Computed values

## Co (Fm-3m), solute Sn on the (111) surface, unreconstructed, with the B step (close-packed, with a triangular microfacet), on the vicinal (332) surface with terraces 11.3 Å wide, one Sn per 7.3 Å of step, with Sn as an adatom on the terrace, in an fcc hollow
RPBE on rescaled PBEsol geometries results
magnetic moment on the Sn atom: 0.2 Bohr magnetons